Calculated properties

Q: What does r2SCAN+rVV10 give for a free-standing (001) film of 6 cation layers cut from polar orthorhombic (Pca21) ZrO2 (polar axis c, with 1 HF taken up on each face per 27 Å² cell, faces named by its polarization as cut) (remark: not checked against measurements; the film left that phase as it relaxed, and what it became depends on the search)?
A: The change from the bulk in the spacing between cation layers 1 and 2 (counted from the polarization's positive face) is 4.1 %, the change from the bulk in the spacing between cation layers 2 and 3 (counted from the polarization's positive face) is 4.2 %, the change from the bulk in the spacing between cation layers 3 and 4 (counted from the polarization's positive face) is 4.1 %, the change from the bulk in the spacing between cation layers 4 and 5 (counted from the polarization's positive face) is 4.1 % and the change from the bulk in the spacing between cation layers 5 and 6 (counted from the polarization's positive face) is 4.3 %.

Q: What does r2SCAN+rVV10 give for a free-standing α-Al₂O₃(011̄2) slab (corundum, R3̄c) with 8 cation layers (Miller indices referred to a 4.8 × 4.8 × 13.0 Å cell, under +2% biaxial strain, clean surfaces) (remark: this method missed its lab check)?
A: The change from the bulk in the spacing between cation layers 1 and 2 (counted from the surface, mean of both faces) is -10.1 %, the change from the bulk in the spacing between cation layers 2 and 3 (counted from the surface, mean of both faces) is 3.2 %, the change from the bulk in the spacing between cation layers 3 and 4 (counted from the surface, mean of both faces) is -1.3 % and the change from the bulk in the spacing between cation layers 4 and 5 (counted from the surface, mean of both faces) is 0.3 %.

Task: estimate the r2SCAN+rVV10 result for an unsupported 5-cation-layer Hf₀.₅Zr₀.₅O₂ (1̄11) slab cleaved from the monoclinic P21/c phase (layered Hf/Zr ordering, 1 adsorbed H₂O per face, 44 Å² surface cell) (remark: not checked against measurements; sensitive to the arrangement of H).
Answer: change from the bulk in the spacing between cation layers 1 and 2 (counted from the face with the higher vacuum level) 0.4 %, change from the bulk in the spacing between cation layers 2 and 3 (counted from the face with the higher vacuum level) 0.5 %, change from the bulk in the spacing between cation layers 3 and 4 (counted from the face with the higher vacuum level) 0.5 % and change from the bulk in the spacing between cation layers 4 and 5 (counted from the face with the higher vacuum level) 0.3 %

Task: estimate the r2SCAN+rVV10 result for a (0001) slab in vacuum with 4 cation layers cleaved from bulk wurtzite AlN (space group P6_3mc) (2×2 cell, with 1 × (N³⁻ added on the positive face and N³⁻ taken off on the negative face) per 33 Å² cell) (remark: not checked against measurements).
Answer: change from the bulk in the spacing between cation layers 1 and 2 (counted from the polarization's positive face) -0.3 %, change from the bulk in the spacing between cation layers 2 and 3 (counted from the polarization's positive face) -0.1 % and change from the bulk in the spacing between cation layers 3 and 4 (counted from the polarization's positive face) -1.0 %

Task: estimate the r2SCAN+rVV10 result for a t-HfO₂ (101) slab in vacuum (P42/nmc, 3 cation layers) (Miller indices refer to a 3.6 × 3.6 × 5.2 Å cell, 4 O per 45 Å² cell on each surface replaced by 2 F each) (remark: not checked against measurements; it may have no barrier to the lower form; only metastable).
Answer: change from the bulk in the spacing between cation layers 1 and 2 (counted from the surface, mean of both faces) 0.9 %

Task: estimate the r2SCAN+rVV10 result for a free-standing (01-11) film of 6 cation layers cut from hexagonal (P-3m1) La2O3 (indexed on a 3.9 × 3.9 × 6.1 Å cell, 2×1 cell, with 1 × (O replaced by 2 F) on each face per 55 Å² cell) (remark: not checked against measurements).
Answer: change from the bulk in the spacing between cation layers 1 and 2 (counted from the surface, mean of both faces) -0.8 %, change from the bulk in the spacing between cation layers 2 and 3 (counted from the surface, mean of both faces) 1.7 % and change from the bulk in the spacing between cation layers 3 and 4 (counted from the surface, mean of both faces) -0.5 %

Q: What does r2SCAN+rVV10 give for a free-standing (100) film of 6 cation layers cut from β (C2/m) Ga2O3 (indexed on a 12.2 × 3.0 × 5.8 Å cell, 2×1 cell, with 1 × (O replaced by 2 F) on each face per 35 Å² cell) (remark: not checked against measurements)?
A: The change from the bulk in the spacing between cation layers 1 and 2 (counted from the surface, mean of both faces) is 0.2 %, the change from the bulk in the spacing between cation layers 2 and 3 (counted from the surface, mean of both faces) is -0.2 % and the change from the bulk in the spacing between cation layers 3 and 4 (counted from the surface, mean of both faces) is -0.1 %.

Q: What does r2SCAN+rVV10 give for a substrate-free ultrathin film of anatase-type TiO₂ (parent space group I41/amd, (101) orientation, 4 cation layers) (clean film held at -2% biaxial lattice strain) (remark: this method missed its lab check)?
A: The change from the bulk in the spacing between cation layers 1 and 2 (counted from the surface, mean of both faces) is -0.2 % and the change from the bulk in the spacing between cation layers 2 and 3 (counted from the surface, mean of both faces) is -0.9 %.